Calculated properties

compound; space group; case; theory; remark; result
YScAl2N4; #160; -2.4% biaxial strain in (10-10), no Poisson relaxation; LDA; doubtful: the gap is so narrow that the bands may be crossed or inverted; calculated minimum vertical band gap 0.974 eV
PdSe6Br2; #2; -; PBE0; -; calculated band-gap energy 2.32 eV
Mg3BeN2O; #123; -; PBEsol; -; CBM effective mass 0.24 mₑ
PtNiCu2; Pmm2; -; HSE06; -; "D(E) averaged from about 0.4 eV below to about 0.4 eV above EF 0.290 states/eV per atom; spin polarization near the Fermi level -18.80 %; largest on-site spin moment 0.974 μB"